Simulation summary

| crystal | symmetry | case | functional | remark | result |
|---|---|---|---|---|---|
| diamond cubic elemental silicon | #227 | (Ga_Si–V_Si) defect complex, net spin 0 μB at charge +1 and 1 μB at charge 0 | DD-r2SCAN | the carrier changes its orbital on the way; from an extrapolated curve; such barriers missed their lab check, and real ones can be far lower | classical barrier for electron capture at charge state +1 (configuration-coordinate diagram) 1.78 eV |
| Mo(110)-(2×1) with 0.5 ML of O in threefold hollow sites | - | Mo atom (in F4Mo; bonded to 4 F, and to 2 O of the surface) of reacted MoF6 (split into F4Mo (on Mo and O) and 2 × F (on Mo)), coverage 0.89 per nm² | PBEsol ΔSCF on r2SCAN+rVV10 geometries | not checked against measurements; other products may be lower; less sure for a transition metal in a compound | Mo 3d5/2 binding energy shift relative to Mo bonded to 6 F in gas-phase MoF6, with the work function of the adsorbate-free surface added -7.32 eV |
| an isolated pair of neutral Fe and Co atoms | - | lowest electronic state found | scalar-relativistic r2SCAN | - | splitting between the two lowest-energy electron configurations found (R = 0.9 Å) 0.05 eV; splitting between the two lowest-energy electron configurations found (R = 1 Å) 0.17 eV; splitting between the two lowest-energy electron configurations found (R = 1.1 Å) 0.38 eV; splitting between the two lowest-energy electron configurations found (R = 1.2 Å) 0.28 eV; splitting between the two lowest-energy electron configurations found (R = 1.3 Å) 0.28 eV; splitting between the two lowest-energy electron configurations found (R = 1.4 Å) 0.04 eV |
| bare Ru(0001) surface | - | tetrakis(dimethylamido)hafnium adsorbed on a full inhibitor layer of 1,3-dimethylimidazol-2-ylidene (bound by IMe → C5H7N2* + ½ H2; 3.8 per nm²), less one molecule per cell,, 1.57 nm² cell | transition-state theory on optB88-vdW//r2SCAN+rVV10 | not checked against measurements; with estimated vibrations | Arrhenius activation energy Ea,des for desorption of the intact molecule, T = 250 °C 1.11 eV; 150 °C rate constant for desorption as the intact molecule, as log10(k/s⁻¹) 5.9; 250 °C rate constant for desorption as the intact molecule, as log10(k/s⁻¹) 8.4; 350 °C rate constant for desorption as the intact molecule, as log10(k/s⁻¹) 10.1 |
| α-cristobalite SiO2(101) with 4.9 single silanols per nm² | - | Cl atom (in Cl2Hf; bonded to Hf; one of 2 alike) of the adsorbed product of the step O-H* + O-HfCl3* → (O)2HfCl2* + HCl (earlier: HfCl4 binds at O-H and loses Cl as HCl), coverage 0.61 per nm² | r2SCAN ΔSCF on r2SCAN+rVV10 geometries | its lab check passed, but had no case like this; the product may have lower forms | EB(Cl 2p3/2) (adsorbate-free surface E_vac = 0, calibrated to one experimental line) 205.15 eV |
| low-density a-InGaZnO4 model with ρ = 4.75 g·cm⁻³ | - | O atom (bonded to 1 In, 2 Ga and 1 Zn; 3.30 Å from the defect) at an O vacancy holding two H (charge 0; as two H on metals; the missing O was bonded to 1 In and 3 Zn; nearest metals Zn at 1.9 Å, In at 2.0 Å, Zn at 2.1 Å, Zn at 2.9 Å and Zn at 3.1 Å) | LAK on r2SCAN geometries | such values missed their lab check; a learned potential made the glass; the sign means little, as η is near 1 | oxygen-17 quadrupolar coupling C_Q -3.31 MHz |
| a-HfO2 (6.7 OH/nm²) | - | reaction [C4H9O3P]H* + MoO2Cl2 → [C4H9O3P]MoO2Cl* + HCl at a full inhibitor layer of butylphosphonic acid (bound by BuPO3H2 + OH* → PC4H10O3* + H2O; 3.3 per nm²), 1.19 nm² cell, gas at 10 Pa | transition-state theory on rev-vdW-DF2//r2SCAN+rVV10 | not checked against measurements; an unconfirmed saddle; one patch of a glass that a learned potential made; the separated products may be too high; with estimated vibrations | base-10 logarithm of the per-site net rate in s⁻¹ at 250 °C, assuming no competing reactions -3.6; base-10 logarithm of the per-site net rate in s⁻¹ at 400 °C, assuming no competing reactions -2.9; base-10 logarithm of the per-site net rate in s⁻¹ at 550 °C, assuming no competing reactions -2.5 |
| dissociation of adsorbed IrO(CH2CHCH2) into adsorbed Ir(CH2CHCH2) and O on Ir(111) | - | - | RPBE//rev-vdW-DF2 | this method puts whole depositions too far uphill | ΔrE for separately adsorbed species -0.36 eV |
| aqueous cleavage of the Si-O bond of Si(OSi(OH)3)(OH)2-OSi(OH)3 (a cluster model of SiO2) by acid hydrolysis with H3O⁺ | - | 3 further explicit waters, etchant at 1 mol/L, associative path | PBE0-D3(BJ)/SMD//B3LYP-D4 | this method missed its lab check; the change with temperature is unreliable; probably too high, as the hydronium must stay beside the bond | log10 of the Eyring rate constant per bond (s⁻¹) at 80 °C and 1 M etchant -0.8; log10 of the Eyring rate constant per bond (s⁻¹) at 160 °C and 1 M etchant -0.3 |
| flat-layered hexagonal phase of GaN, with out-of-plane buckling not allowed | - | clamped to the wurtzite phase's (0001) plane at -2% biaxial strain | r2SCAN | not checked against measurements | a lattice parameter 3.120 Å; c 5.403 Å |
| SiH3 on unpassivated, bare Rh(111) | - | coverage 1.01 per nm², reacted: split into SiH (on Rh) and 2 × H (on Rh), 2 Si-H bonds opened | r2SCAN+rVV10 | - | net Bader charge of the original adsorbate species 0.74 e; adsorption-induced work function change -0.16 eV; size of the Hirshfeld-partitioned spin moment on the adsorbed species 0.00 μB |
| monoclinic P21/c HfO2 doped with 6.25% Ti on the cation sites | - | clamped to the polar phase's (111) plane at -1% biaxial strain, in its own lowest orientation, one quasi-random Hf30Ti2O64 cell | HSE06 on r2SCAN+rVV10 geometries | not checked against measurements; the monoclinic phase is strongly distorted | energy of the highest filled state with respect to the polar Pca2_1 film's, with the anions as the alignment reference -0.13 eV; conduction-band-minimum shift from the polar Pca21 film's value, anion-aligned 0.12 eV |
| the reaction NH2N* → NH2* + N* on W(110) | - | - | optB88-vdW//rev-vdW-DF2 | the same calculation in rev-vdW-DF2 missed its lab check | activation energy from the adsorbed reactant 0.41 eV |
| oxygen vacancy with incorporated hydrogen near the interface of amorphous SiO2 on amorphous InGaZnO4, model 2 | - | 5.7 Å into the amorphous SiO2 from interface 1 | r2SCAN | one site in one model; the passivant doesn't stay bonded at the defect; its depth differs with its charge; this method missed its lab check | d(O-H), q = +3 0.975 Å; harmonic ν(O-H) at charge state +3 3500 cm⁻¹; anharmonically corrected O-H stretching frequency, q = +3 3225 cm⁻¹; harmonic ν(O-D) at q = +3 2548 cm⁻¹; anharmonic O-D stretching frequency, charge state +3 2403 cm⁻¹ |
| α-Al2O3 | R-3c | Mo on Al's site, in the growth that favours it most, with chemical potentials relative to the elements of 0 eV for Mo and -3.51 eV for Al | r2SCAN with HSE06 band edges | not checked against measurements | E_f(q = +2, EF = E_VBM) -4.13 eV; E_f(q = +1, EF = E_VBM) -1.63 eV; E_f(q = 0, EF = E_VBM) 1.98 eV; E_f(q = -1, EF = E_VBM) 8.87 eV; E_f(q = -2, EF = E_VBM) 16.78 eV; E_f(q = -3, EF = E_VBM) 24.79 eV |
| gas-phase dissociative electron attachment e⁻ + GaMe2Br → GaMeBr⁻ + CH3 | - | - | CCSD(T)//ωB97X-D3(BJ) | not checked against measurements | thermodynamic threshold energy at 0 K 1.18 eV |